DFT results

1. CrMo3N4 (11-20) surface (#187), 7.0 Å film: r²SCAN (remark: doubtful) work function 4.27 eV
2. Se4SnTi (#10), sheet, 1 layer: PBE+D3(BJ) work function 5.64 eV
3. AgAuPd2Sn2 (10-10) surface (#164), 4.0 Å film: PBEsol work function 4.43 eV
4. Al2Ru (100) surface (#139), 9.5 Å film: PBE work function 4.30 eV
5. C2NbSi, (11-20) film, about 8 Å thick, with Ti for the outermost Nb: optB88-vdW work function 3.97 eV
6. RuTa (11-20) surface (#166), 7.3 Å film: PBEsol work function 4.09 eV
7. CoNiSi2 (001) surface (#4), 13.3 Å film: vdW-DF2 work function 4.78 eV
8. ZrTiSi2 (Pmc21), (010) surface, 10.3 Å film: PBE work function 3.74 eV
9. HfN2Ti (110) surface (#123), 8.8 Å film: PBE work function 2.30 eV
10. C40 CrSi2 (0001) surface, 6.3 Å film: PBEsol (remark: doubtful) work function 4.34 eV; vs measured: CrSi2 (C40, P6222): work function = 3.9 eV
11. MoCo2B4 (Immm), (100) surface, 7.6 Å film: PBE work function 5.19 eV
12. Pt2S2SeTe (010) surface (#8), 5.6 Å film: LDA work function 5.57 eV
13. Ni3Pd2 (100) surface (#12), 11.0 Å film: PBEsol work function 5.01 eV
14. As2CrV (010) surface (#26), 6.2 Å film: r²SCAN work function 3.36 eV
15. CoPd (001) surface (#12), 13.1 Å film: r²SCAN work function 4.49 eV
16. rock-salt NTi (001) surface, 8.4 Å film: PBE work function 2.70 eV; vs measured: NTi (Fm-3m): work function = 4.5 eV
17. Ge2HfSi2Ti (100) surface (#5), 8.7 Å film: revPBE work function 3.97 eV
18. GaBi (P4/nmm), (100) surface, 4.7 Å film: PBE work function 4.07 eV
19. HfSe6TiZr (#146), sheet, 2 layers: PBE+D3(BJ) work function 5.30 eV
20. Cu2InAl3 (Fmm2), (110) surface, 4.3 Å film: PBE work function 4.24 eV
21. CuTa (11-20) surface (#166), 5.6 Å film: PBE work function 3.67 eV
22. ε-NTa (10-10) surface (#189), 6.0 Å film: PBE work function 3.24 eV; vs measured: NTa (phase not stated): work function = 4.3 eV (film, approximate, gate metal)
23. As2Cd2Eu (0001) surface (#164), 14.2 Å film: r²SCAN (remark: doubtful) work function 3.26 eV
24. cubic CNb (001) surface, 6.7 Å film: PBE work function 3.56 eV; vs measured: CNb (Fm-3m): work function = 3.8 eV
25. GeNiPtSi (110) surface (#99), 4.7 Å film: PBEsol work function 4.88 eV
26. HfZr2Ni3Al3 (Amm2), (010) surface, 11.8 Å film: PBEsol work function 3.78 eV
27. CoNiGeSi (Pmc21), (010) surface, 11.8 Å film: PBE work function 4.30 eV
28. SiTa (0001) surface (#194), 14.8 Å film: PBE work function 4.91 eV
29. BW2 (101) surface (#140), 5.4 Å film: PBE work function 4.28 eV
30. CoCu (11-20) surface (#187), 5.0 Å film: PBEsol work function 4.22 eV
31. MoTi (010) surface (#65), 9.3 Å film: LDA work function 5.06 eV
32. Si2TaTi (11-20) surface (#187), 4.4 Å film: MS2 work function 3.52 eV